Relaxed structures from a DFT study of Al(N(CH3)2)2Cl adsorbed on Al-terminated Ni2Al3(10-11)

They can include metastable forms and reference structures, such as a clean host or a free molecule. Learned potentials proposed many of the starting structures, and made any amorphous part.

A slab (Al61C4ClH12N2Ni30), relaxed in rev-vdW-DF2 with the first 50 atoms held:
110
Lattice="11.7163 0 0 -5.5533 10.3166 0 0 0 25" pbc="T T F"
Al 5.361 1.13 6
Al 1.908 3.193 6
Al -1.546 5.256 6
Al 6.716 7.32 6
Al 3.262 9.383 6
Al 2.685 0.572 6.107
Al 8.154 1.882 6.054
Al -0.769 2.635 6.107
Al 4.7 3.946 6.054
Al 7.493 4.698 6.107
Al 1.246 6.009 6.054
Al 4.039 6.762 6.107
Al -2.208 8.072 6.054
Al 0.585 8.825 6.107
Al 6.055 10.136 6.054
Ni 9.837 0.777 7.418
Ni 6.383 2.841 7.418
Ni 2.929 4.904 7.418
Ni -0.524 6.967 7.418
Ni -3.978 9.031 7.418
Ni 7.162 0.221 7.528
Ni 3.708 2.284 7.528
Ni 0.254 4.348 7.528
Ni -3.2 6.411 7.528
Ni 5.063 8.474 7.528
Al 2.598 0.427 8.839
Al -0.856 2.49 8.839
Al 7.407 4.553 8.839
Al 3.953 6.617 8.839
Al 0.499 8.68 8.839
Al 5.391 1.179 8.892
Al 8.184 1.932 8.946
Al 1.937 3.243 8.892
Al 4.73 3.995 8.946
Al -1.517 5.306 8.892
Al 1.276 6.059 8.946
Al 6.746 7.369 8.892
Al -2.178 8.122 8.946
Al 3.292 9.433 8.892
Al 6.085 10.185 8.946
Ni 7.074 0.074 10.257
Ni 3.62 2.138 10.257
Ni 0.166 4.201 10.257
Ni -3.287 6.264 10.257
Ni 4.975 8.328 10.257
Ni 0.945 1.582 10.366
Ni 9.207 3.645 10.366
Ni 5.753 5.708 10.366
Ni 2.299 7.771 10.366
Ni -1.155 9.835 10.366
Al 8.111 1.802 11.63
Al 1.205 5.919 11.639
Al -2.267 7.994 11.633
Al 6.014 10.051 11.631
Al 5.45 1.234 11.704
Al -0.838 2.508 11.711
Al 4.634 3.853 11.696
Al 7.41 4.574 11.707
Al 3.957 6.615 11.698
Al 0.499 8.704 11.699
Al 2.631 0.477 11.759
Al 1.956 3.286 11.798
Al -1.495 5.349 11.765
Al 6.765 7.402 11.776
Al 3.314 9.467 11.774
Ni 0.843 1.369 13.215
Ni 9.103 3.458 13.175
Ni 5.636 5.516 13.238
Ni -0.464 7.044 13.244
Ni 2.181 7.614 13.163
Ni -1.299 9.633 13.206
Ni 9.858 0.857 13.256
Ni 6.416 2.961 13.257
Ni 3.013 4.977 13.29
Ni -3.933 9.111 13.273
Al 5.256 1.173 14.312
Al 7.938 1.612 14.386
Al 1.129 5.787 14.413
Al 4.066 6.871 14.424
Al -2.374 7.747 14.388
Al 0.604 8.926 14.437
Al 5.844 9.824 14.37
Al -0.755 2.65 14.461
Al 1.843 3.202 14.512
Al 7.57 4.769 14.455
Al -1.491 5.199 14.46
Al 6.712 7.292 14.474
Al 3.203 9.385 14.494
Al 2.677 0.552 14.661
Al 4.596 3.747 14.694
N 2.686 0.605 16.682
N 4.515 3.653 16.715
H 0.566 0.794 16.836
Al 2.819 2.596 16.788
H 4.734 0.074 16.944
H 3.373 5.444 16.91
H 5.923 2.07 16.951
H -4.36 9.436 17.036
H 5.142 5.651 17.127
H -1.968 9.059 17.235
C 1.383 0.185 17.261
H 6.569 3.691 17.312
C 4.283 4.986 17.33
C 5.677 3.043 17.4
C -1.807 10.147 17.363
H 3.749 0.05 18.445
H 1.374 0.331 18.352
H 4.144 4.898 18.419
H 5.458 2.899 18.473
Cl 2.145 2.981 18.825

A slab (Al61C4ClH12N2Ni30), relaxed in rev-vdW-DF2 with the first 50 atoms held:
110
Lattice="11.7163 0 0 -5.5533 10.3166 0 0 0 25" pbc="T T F"
Al 5.361 1.13 6
Al 1.908 3.193 6
Al -1.546 5.256 6
Al 6.716 7.32 6
Al 3.262 9.383 6
Al 2.685 0.572 6.107
Al 8.154 1.882 6.054
Al -0.769 2.635 6.107
Al 4.7 3.946 6.054
Al 7.493 4.698 6.107
Al 1.246 6.009 6.054
Al 4.039 6.762 6.107
Al -2.208 8.072 6.054
Al 0.585 8.825 6.107
Al 6.055 10.136 6.054
Ni 9.837 0.777 7.418
Ni 6.383 2.841 7.418
Ni 2.929 4.904 7.418
Ni -0.524 6.967 7.418
Ni -3.978 9.031 7.418
Ni 7.162 0.221 7.528
Ni 3.708 2.284 7.528
Ni 0.254 4.348 7.528
Ni -3.2 6.411 7.528
Ni 5.063 8.474 7.528
Al 2.598 0.427 8.839
Al -0.856 2.49 8.839
Al 7.407 4.553 8.839
Al 3.953 6.617 8.839
Al 0.499 8.68 8.839
Al 5.391 1.179 8.892
Al 8.184 1.932 8.946
Al 1.937 3.243 8.892
Al 4.73 3.995 8.946
Al -1.517 5.306 8.892
Al 1.276 6.059 8.946
Al 6.746 7.369 8.892
Al -2.178 8.122 8.946
Al 3.292 9.433 8.892
Al 6.085 10.185 8.946
Ni 7.074 0.074 10.257
Ni 3.62 2.138 10.257
Ni 0.166 4.201 10.257
Ni -3.287 6.264 10.257
Ni 4.975 8.328 10.257
Ni 0.945 1.582 10.366
Ni 9.207 3.645 10.366
Ni 5.753 5.708 10.366
Ni 2.299 7.771 10.366
Ni -1.155 9.835 10.366
Al 4.667 3.86 11.64
Al 1.195 5.922 11.633
Al -2.267 8.003 11.64
Al 2.595 0.436 11.7
Al 8.11 1.778 11.71
Al 1.979 3.28 11.748
Al 7.416 4.555 11.7
Al -1.504 5.36 11.748
Al 3.974 6.65 11.71
Al 0.518 8.715 11.71
Al 3.328 9.493 11.713
Al 5.984 10.047 11.71
Al 5.416 1.231 11.768
Al -0.831 2.531 11.766
Al 6.779 7.415 11.768
Ni 0.844 1.407 13.21
Ni 9.101 3.474 13.21
Ni 3.005 4.987 13.242
Ni 5.635 5.532 13.183
Ni -0.487 7.073 13.242
Ni 2.178 7.568 13.17
Ni -1.253 9.647 13.183
Ni 9.891 0.868 13.28
Ni 6.501 2.901 13.326
Ni -3.98 9.162 13.327
Al 3.256 9.373 14.334
Al 2.799 0.692 14.405
Al 5.475 1.059 14.447
Al 1.919 3.195 14.428
Al 4.558 3.63 14.394
Al 7.545 4.855 14.406
Al -1.55 5.268 14.428
Al 1.069 5.712 14.391
Al 6.6 7.386 14.447
Al -2.417 7.797 14.394
Al 4.038 6.812 14.475
Al 0.63 8.848 14.475
Al -0.709 2.735 14.589
Al 8.155 1.739 14.74
Al 5.928 10.068 14.74
N 11.392 0.024 16.747
N 8.437 1.788 16.748
H 1.489 1.151 16.878
Al 10.435 1.777 16.865
H 8.569 3.92 16.88
H 6.912 3.251 17.081
H 4.259 8.947 17.097
H -3.867 9.692 17.079
H 2.406 10.054 17.096
C 1.037 0.241 17.308
C 7.982 3.09 17.309
C 7.749 0.726 17.522
H 6.654 0.869 17.49
H 5.876 8.334 17.488
C 5.231 9.23 17.522
H 0.992 0.374 18.4
H 8.12 3.112 18.401
H 8.077 0.752 18.575
H 5.1 9.53 18.576
Cl -0.929 2.367 18.931

A slab (Al61C4ClH12N2Ni30), relaxed in rev-vdW-DF2 with the first 50 atoms held:
110
Lattice="11.7163 0 0 -5.5533 10.3166 0 0 0 25" pbc="T T F"
Al 5.361 1.13 6
Al 1.908 3.193 6
Al -1.546 5.256 6
Al 6.716 7.32 6
Al 3.262 9.383 6
Al 2.685 0.572 6.107
Al 8.154 1.882 6.054
Al -0.769 2.635 6.107
Al 4.7 3.946 6.054
Al 7.493 4.698 6.107
Al 1.246 6.009 6.054
Al 4.039 6.762 6.107
Al -2.208 8.072 6.054
Al 0.585 8.825 6.107
Al 6.055 10.136 6.054
Ni 9.837 0.777 7.418
Ni 6.383 2.841 7.418
Ni 2.929 4.904 7.418
Ni -0.524 6.967 7.418
Ni -3.978 9.031 7.418
Ni 7.162 0.221 7.528
Ni 3.708 2.284 7.528
Ni 0.254 4.348 7.528
Ni -3.2 6.411 7.528
Ni 5.063 8.474 7.528
Al 2.598 0.427 8.839
Al -0.856 2.49 8.839
Al 7.407 4.553 8.839
Al 3.953 6.617 8.839
Al 0.499 8.68 8.839
Al 5.391 1.179 8.892
Al 8.184 1.932 8.946
Al 1.937 3.243 8.892
Al 4.73 3.995 8.946
Al -1.517 5.306 8.892
Al 1.276 6.059 8.946
Al 6.746 7.369 8.892
Al -2.178 8.122 8.946
Al 3.292 9.433 8.892
Al 6.085 10.185 8.946
Ni 7.074 0.074 10.257
Ni 3.62 2.138 10.257
Ni 0.166 4.201 10.257
Ni -3.287 6.264 10.257
Ni 4.975 8.328 10.257
Ni 0.945 1.582 10.366
Ni 9.207 3.645 10.366
Ni 5.753 5.708 10.366
Ni 2.299 7.771 10.366
Ni -1.155 9.835 10.366
Al 8.118 1.798 11.637
Al 4.645 3.856 11.625
Al -2.249 7.979 11.643
Al 5.997 10.051 11.632
Al 2.614 0.46 11.707
Al -0.833 2.535 11.738
Al 1.971 3.294 11.734
Al 7.417 4.56 11.688
Al 1.175 5.912 11.7
Al 3.946 6.626 11.684
Al 0.495 8.67 11.712
Al 5.422 1.213 11.765
Al -1.5 5.342 11.828
Al 6.77 7.411 11.765
Al 3.311 9.466 11.777
Ni 5.641 5.535 13.134
Ni 0.828 1.402 13.156
Ni 6.425 2.912 13.241
Ni 9.109 3.47 13.242
Ni 2.199 7.604 13.204
Ni -3.928 9.118 13.241
Ni -1.272 9.679 13.166
Ni 9.888 0.85 13.263
Ni 2.964 5.003 13.258
Ni -0.441 6.987 13.396
Al 7.958 1.574 14.389
Al 1.888 3.176 14.403
Al 4.539 3.704 14.378
Al 7.47 4.75 14.402
Al 4.132 6.854 14.414
Al -2.345 7.856 14.392
Al 0.621 8.945 14.429
Al 5.907 9.857 14.415
Al 2.683 0.632 14.477
Al 5.29 1.143 14.475
Al -0.727 2.624 14.526
Al 6.753 7.282 14.472
Al 3.266 9.363 14.486
Al -1.64 5.249 14.657
Al 1.267 5.898 14.673
H 9.288 2.995 16.742
Al 0.081 4.212 16.684
N -1.704 5.01 16.726
N 1.386 5.708 16.682
H 2.91 4.205 16.826
H 0.303 7.534 16.924
H 8.032 4.253 16.98
H 3.494 5.891 16.991
H -1.538 7.113 17.051
C 9.079 3.969 17.214
C 2.666 5.196 17.236
C 1.104 6.967 17.414
H 2.006 7.603 17.409
C -2.027 6.235 17.489
H -3.115 6.415 17.457
H 9.174 3.846 18.306
H 2.591 5.101 18.331
Cl 0.382 3.144 18.542
H -1.718 6.14 18.545
H 0.822 6.768 18.462

A slab (Al61C4ClH12N2Ni30), relaxed in rev-vdW-DF2 with the first 50 atoms held:
110
Lattice="11.7163 0 0 -5.5533 10.3166 0 0 0 25" pbc="T T F"
Al 5.361 1.13 6
Al 1.908 3.193 6
Al -1.546 5.256 6
Al 6.716 7.32 6
Al 3.262 9.383 6
Al 2.685 0.572 6.107
Al 8.154 1.882 6.054
Al -0.769 2.635 6.107
Al 4.7 3.946 6.054
Al 7.493 4.698 6.107
Al 1.246 6.009 6.054
Al 4.039 6.762 6.107
Al -2.208 8.072 6.054
Al 0.585 8.825 6.107
Al 6.055 10.136 6.054
Ni 9.837 0.777 7.418
Ni 6.383 2.841 7.418
Ni 2.929 4.904 7.418
Ni -0.524 6.967 7.418
Ni -3.978 9.031 7.418
Ni 7.162 0.221 7.528
Ni 3.708 2.284 7.528
Ni 0.254 4.348 7.528
Ni -3.2 6.411 7.528
Ni 5.063 8.474 7.528
Al 2.598 0.427 8.839
Al -0.856 2.49 8.839
Al 7.407 4.553 8.839
Al 3.953 6.617 8.839
Al 0.499 8.68 8.839
Al 5.391 1.179 8.892
Al 8.184 1.932 8.946
Al 1.937 3.243 8.892
Al 4.73 3.995 8.946
Al -1.517 5.306 8.892
Al 1.276 6.059 8.946
Al 6.746 7.369 8.892
Al -2.178 8.122 8.946
Al 3.292 9.433 8.892
Al 6.085 10.185 8.946
Ni 7.074 0.074 10.257
Ni 3.62 2.138 10.257
Ni 0.166 4.201 10.257
Ni -3.287 6.264 10.257
Ni 4.975 8.328 10.257
Ni 0.945 1.582 10.366
Ni 9.207 3.645 10.366
Ni 5.753 5.708 10.366
Ni 2.299 7.771 10.366
Ni -1.155 9.835 10.366
Al 8.095 1.805 11.633
Al 4.659 3.861 11.63
Al 1.202 5.929 11.63
Al 6.013 10.045 11.639
Al 2.602 0.425 11.698
Al -0.856 2.514 11.7
Al -1.458 5.36 11.705
Al 3.97 6.634 11.71
Al -2.275 7.979 11.696
Al 0.502 8.701 11.707
Al 5.411 1.212 11.776
Al 1.96 3.277 11.774
Al 7.439 4.603 11.759
Al 6.764 7.412 11.8
Al 3.313 9.475 11.765
Ni 9.898 0.855 13.243
Ni 0.826 1.424 13.163
Ni 9.063 3.443 13.207
Ni 5.651 5.496 13.215
Ni 2.195 7.585 13.175
Ni -1.272 9.643 13.237
Ni 6.428 2.921 13.272
Ni 2.949 4.984 13.256
Ni -0.493 7.088 13.258
Ni -3.896 9.104 13.29
Al -1.653 5.301 14.315
Al 2.712 0.682 14.423
Al 7.987 1.558 14.388
Al -0.751 2.737 14.437
Al 4.489 3.633 14.37
Al 1.029 5.739 14.386
Al 5.936 9.913 14.412
Al 5.357 1.102 14.474
Al 1.847 3.196 14.494
Al 4.053 6.778 14.46
Al 6.651 7.329 14.515
Al 0.661 8.895 14.455
Al 3.316 9.327 14.46
Al 7.484 4.679 14.661
Al -2.313 7.875 14.695
N 7.488 4.73 16.682
N -2.4 7.788 16.716
H 5.369 4.929 16.835
Al 7.627 6.721 16.793
H -2.183 4.193 16.947
H -3.557 9.571 16.907
H 5.988 3.251 17.029
H -0.98 6.216 16.958
H -1.789 9.793 17.121
H 8.379 2.865 17.234
C 6.183 4.315 17.257
H -0.348 7.843 17.321
C -2.643 9.121 17.327
C 8.544 3.951 17.364
C -1.236 7.189 17.406
H 6.173 4.456 18.349
H 8.546 4.17 18.446
H -2.78 9.036 18.416
H -1.458 7.044 18.478
Cl 6.973 7.09 18.839

A slab (Al61C4ClH12N2Ni30), relaxed in rev-vdW-DF2 with the first 50 atoms held:
110
Lattice="11.7163 0 0 -5.5533 10.3166 0 0 0 25" pbc="T T F"
Al 5.361 1.13 6
Al 1.908 3.193 6
Al -1.546 5.256 6
Al 6.716 7.32 6
Al 3.262 9.383 6
Al 2.685 0.572 6.107
Al 8.154 1.882 6.054
Al -0.769 2.635 6.107
Al 4.7 3.946 6.054
Al 7.493 4.698 6.107
Al 1.246 6.009 6.054
Al 4.039 6.762 6.107
Al -2.208 8.072 6.054
Al 0.585 8.825 6.107
Al 6.055 10.136 6.054
Ni 9.837 0.777 7.418
Ni 6.383 2.841 7.418
Ni 2.929 4.904 7.418
Ni -0.524 6.967 7.418
Ni -3.978 9.031 7.418
Ni 7.162 0.221 7.528
Ni 3.708 2.284 7.528
Ni 0.254 4.348 7.528
Ni -3.2 6.411 7.528
Ni 5.063 8.474 7.528
Al 2.598 0.427 8.839
Al -0.856 2.49 8.839
Al 7.407 4.553 8.839
Al 3.953 6.617 8.839
Al 0.499 8.68 8.839
Al 5.391 1.179 8.892
Al 8.184 1.932 8.946
Al 1.937 3.243 8.892
Al 4.73 3.995 8.946
Al -1.517 5.306 8.892
Al 1.276 6.059 8.946
Al 6.746 7.369 8.892
Al -2.178 8.122 8.946
Al 3.292 9.433 8.892
Al 6.085 10.185 8.946
Ni 7.074 0.074 10.257
Ni 3.62 2.138 10.257
Ni 0.166 4.201 10.257
Ni -3.287 6.264 10.257
Ni 4.975 8.328 10.257
Ni 0.945 1.582 10.366
Ni 9.207 3.645 10.366
Ni 5.753 5.708 10.366
Ni 2.299 7.771 10.366
Ni -1.155 9.835 10.366
Al 6.01 10.06 11.619
Al 2.604 0.447 11.686
Al 5.418 1.223 11.75
Al 8.088 1.794 11.651
Al -0.84 2.505 11.687
Al 1.976 3.308 11.726
Al 4.648 3.86 11.719
Al 7.406 4.596 11.724
Al -1.492 5.351 11.75
Al 1.196 5.922 11.719
Al 3.933 6.584 11.72
Al 6.766 7.42 11.749
Al -2.253 7.972 11.65
Al 0.537 8.7 11.724
Al 3.326 9.475 11.749
Ni 9.103 3.487 13.11
Ni -1.244 9.668 13.11
Ni 9.887 0.901 13.248
Ni 0.813 1.36 13.196
Ni -3.892 9.133 13.248
Ni 6.412 2.915 13.27
Ni 5.639 5.513 13.277
Ni -0.472 7.027 13.27
Ni 2.182 7.579 13.276
Ni 3.038 5.085 13.645
Al 1.878 3.147 14.341
Al 5.791 9.694 14.317
Al 2.799 0.687 14.406
Al 5.457 1.027 14.431
Al -0.723 2.787 14.408
Al -1.679 5.29 14.431
Al 4.294 7.188 14.352
Al 6.93 7.232 14.413
Al 3.082 9.53 14.413
Al 8.065 1.771 14.466
Al 7.514 4.667 14.492
Al -2.264 7.939 14.465
Al 0.547 8.827 14.493
Al 4.601 3.542 14.657
Al 0.941 5.734 14.658
Al 3.194 5.342 16.101
N 4.371 3.907 16.688
N 1.373 5.703 16.689
H 6.153 5.069 16.869
H 1.555 7.822 16.871
H 2.794 2.498 16.988
H 0.876 3.647 16.989
Cl 4.251 7.106 17.005
H 6.294 3.365 17.405
C 5.632 4.25 17.383
C 1.081 6.976 17.386
H -0.012 7.141 17.41
H 4.397 1.931 17.491
C 3.735 2.816 17.459
C 0.714 4.626 17.461
H -0.378 4.792 17.495
H 5.439 4.57 18.421
H 1.457 6.956 18.423
H 3.531 3.144 18.495
H 1.101 4.601 18.496
